- ordered In0.5Ga0.5N (P3m1, No. 156), O at the N position (O_N) (site 2 of 6), 1/18 substitution: AM05 (remark: doubtful: it includes the strain energy of another functional's geometry) substitution energy E_sub -2.0 eV
- MgZnO2 (Cm), In substituting for Mg (site 2 of 3), 1 in 6: PET-MAD-S 1.6 (machine-learned potential) substitution energy E_sub 3.8 eV
- Ge2Si (Cm, No. 8), Mn at the Si position (Mn_Si), 1/10 substitution: PBEsol substitution energy E_sub 2.1 eV
- CrAlB3 (Cm, No. 8), C at the B position (C_B) (site 2 of 3), 1/18 substitution: MACE-MPA-0 (machine-learned potential) substitution energy E_sub 1.3 eV
- rutile-type RuO2, N at the O position (N_O), 1/16 substitution: LAK (remark: doubtful: it includes the strain energy of another functional's geometry) substitution energy E_sub 2.8 eV
- SiC (I4/mmm, No. 139), N at the C position (N_C), +2% (001) epitaxial strain, dopant fraction 1/16: PET-MAD-S 1.6 (machine-learned potential) substitution energy E_sub -1.5 eV
- Sn2GeSi3N8 (Pm), Sb substituting for Si (site 3 of 3), 1 in 6: PBE substitution energy E_sub 4.9 eV
- NiO (R-3m), Au substituting for Ni, 1 in 14: PBEsol substitution energy E_sub 3.1 eV
- SnGeO2 (P4/nmm), F substituting for O (next to 4 Sn), 1 in 16: LDA (remark: doubtful: it includes the strain energy of another functional's geometry) substitution energy E_sub 0.4 eV
- Si2CGe (P-4m2, No. 115), As at the Ge position (As_Ge), 1/8 substitution: PBE (remark: doubtful: it includes the strain energy of another functional's geometry) substitution energy E_sub 0.1 eV
- PbF2 (R-3m, No. 166), Se at the F position (Se_F), -3% (111) epitaxial strain, dopant fraction 1/16: r2SCAN+rVV10 (remark: doubtful: it includes the strain energy of another functional's geometry) substitution energy E_sub 6.4 eV
- HfSn2S5Se (P3m1, No. 156), Br at the Se position (Br_Se), 1/4 substitution: PBE+D3(BJ) substitution energy E_sub -0.5 eV
- 2H-ZnS, Br at the S position (Br_S), 1/18 substitution: PET-MAD-S 1.6 (machine-learned potential) substitution energy E_sub 0.9 eV
- CdZnSSe (P3m1), Ga substituting for Cd (next to 1 S and 3 Se), 1 in 8: LDA (remark: doubtful: it includes the strain energy of another functional's geometry) substitution energy E_sub 0.6 eV
- LaTa3O9 (C2/m, No. 12), N at the O position (N_O) (site 2 of 7), 1/18 substitution: r2SCAN (remark: doubtful: it includes the strain energy of another functional's geometry) substitution energy E_sub 5.4 eV
- HfN (F-43m, No. 216), C at the N position (C_N), 1/16 substitution: MACE-MPA-0 (machine-learned potential) substitution energy E_sub 1.4 eV
- alpha-quartz SiO2 (P3221, No. 154), Ge at the Si position (Ge_Si), 1/9 substitution: r2SCAN (remark: doubtful: it includes the strain energy of another functional's geometry) substitution energy E_sub 4.1 eV
- ordered Ge0.125Si0.875 (R3, No. 146), Ga at the Ge position (Ga_Ge), 1/4 substitution: MACE-MPA-0 (machine-learned potential) substitution energy E_sub 0.1 eV
- wurtzite CdS (P63mc, No. 186), As at the S position (As_S), 1/24 substitution: r2SCAN+D3(BJ) (remark: doubtful: it includes the strain energy of another functional's geometry) substitution energy E_sub 2.8 eV
- ordered TiSi0.75Ge0.25 (Fmmm, No. 69), Sb at the Ge position (Sb_Ge), 1/4 substitution: vdW-DF-cx (remark: doubtful: it includes the strain energy of another functional's geometry) substitution energy E_sub 1.0 eV
- GaSe, Si at the Ga position (Si_Ga) in a sheet, 1/18 substitution: PBEsol+D3(BJ) (remark: doubtful: it includes the strain energy of another functional's geometry) substitution energy E_sub 1.9 eV
- In3Ga3PAs5 (R3, No. 146), Si at the In position (Si_In) (site 3 of 3), 1/12 substitution: PBE (remark: doubtful: it includes the strain energy of another functional's geometry) substitution energy E_sub 0.5 eV
- Ge, substitutional N (N_Ge), 1/32 substitution: PBEsol substitution energy E_sub 1.9 eV
- Ta2Nb3N5 (P-6m2), Ti substituting for Ta, 1 in 8: r2SCAN substitution energy E_sub -0.5 eV